β-Ga<sub>2</sub>O<sub>3</sub>, +3% biaxial strain in the (010) plane, other dimensions held by r²SCAN → mean distance to the nearest neighbour 1.897 Å, shortest distance from O to its first shell of neighbours 1.857 Å, longest distance from O to its first shell of neighbours 2.113 Å
As1 Br1 Zn2 (space group P-4m2), on the lattice of Zn2PBr by PBEsol → mean distance to the nearest neighbour 2.393 Å, mean distance from the As site to its 4 nearest neighbours 2.323 Å
Ag2 Cu1 W1 (space group I4/mmm), on the lattice of WRh2Cu by r²SCAN → mean distance to the nearest neighbour 2.653 Å, mean distance from the Ag site to its 12 nearest neighbours 2.684 Å
Cd1 Hg2 S5 Zn2 (space group Imm2), on the lattice of CdHg2Zn2Se5 by r²SCAN → mean distance to the nearest neighbour 2.564 Å, mean distance from the S site to its 4 nearest neighbours 2.586 Å
BaHOBr (space group P63mc), on the lattice of SrHOBr by HSE06 → mean distance to the nearest neighbour 1.827 Å, mean distance from the Ba site to its 3 nearest neighbours 2.545 Å
orthorhombic CuGeO<sub>3</sub>, -1.5% uniaxial strain along [010], other dimensions held by r2SCAN+D3(BJ) (remark: not the ground state) → mean distance to the nearest neighbour 1.784 Å, shortest distance from O to its first shell of neighbours 1.742 Å, longest distance from O to its first shell of neighbours 1.923 Å
LiHfIrGe (space group F-43m), +1.5% shear strain between [001] and [110] by r²SCAN → mean distance to the nearest neighbour 2.669 Å, shortest distance from Ir to its first shell of neighbours 2.671 Å, longest distance from Ir to its first shell of neighbours 2.716 Å
RuWCN (space group I41md), on the lattice of TiWCN by r²SCAN → mean distance to the nearest neighbour 2.022 Å, mean distance from the Ru site to its 6 nearest neighbours 2.176 Å
Al1 Cd1 In1 Se4 (space group I-4), on the lattice of MgInAlSe4 by r²SCAN → mean distance to the nearest neighbour 2.461 Å, mean distance from the Cd site to its 4 nearest neighbours 2.649 Å
Cd2 Pb2 S3 Se1 (space group R-3m), +1.2% shear strain between [1-100] and [0001] by HSE06 → mean distance to the nearest neighbour 2.839 Å, shortest distance from S to its first shell of neighbours 2.753 Å, longest distance from S to its first shell of neighbours 2.961 Å
RbF2 (space group I4/mmm), on the lattice of CsF2 by r²SCAN → mean distance to the nearest neighbour 2.197 Å, mean distance from the Rb site to its 2 nearest neighbours 2.669 Å
Cu2 La1 Pt3 (space group P6/mmm), on the lattice of LaNi3Cu2 by r²SCAN → mean distance to the nearest neighbour 2.524 Å, mean distance from the Pt site to its 8 nearest neighbours 2.485 Å
Sn7Se5Te2 (space group R-3m), +2.25% shear strain between [11-20] and [0001] by r²SCAN → mean distance to the nearest neighbour 3.015 Å, shortest distance from Sn to its first shell of neighbours 2.978 Å, longest distance from Sn to its first shell of neighbours 3.176 Å
α-PbO2-type GeO2 (space group Pbcn), +4.5% shear strain between [010] and [100] by r²SCAN → mean distance to the nearest neighbour 1.854 Å, shortest distance from O to its first shell of neighbours 1.850 Å, longest distance from O to its first shell of neighbours 1.984 Å
Ba1 S3 (space group Cmcm), on the lattice of BaSe3 by r²SCAN → mean distance to the nearest neighbour 2.354 Å, mean distance from the S site to its first shell of neighbours 2.075 Å
B2 Nb1 Ti2 (space group P4/mbm), on the lattice of Ti2VB2 by r²SCAN → mean distance to the nearest neighbour 2.121 Å, mean distance from the Nb site to its 12 nearest neighbours 2.600 Å